First-principles data

- a-SiO2 terminated by OH at an areal density of 4.1 nm⁻², band of the symmetric C-H stretch of CH3 bonded to C (mixed with the antisymmetric C-H stretch of CH3 bonded to N; one mode per cell) at the reacting site after the step O-H* + (O)2Hf(NEtMe)2* → (O)3Hf(NEtMe)* + HNEtMe (earlier: Hf(NEtMe)4 binds at O-H and loses NEtMe as HNEtMe, then the grafted group loses NEtMe as HNEtMe to another O-H), cell area 1.5 nm²: r²SCAN+rVV10 (remark: one small patch, and a learned potential made the glass; the product may have lower forms) avg. bond length (stretching bonds) 1.092 angstrom, bond-parallel Cartesian force constant k_∥ between the two bonded atoms 30.0 eV/Å², weight of the assigned motion in the band 78 %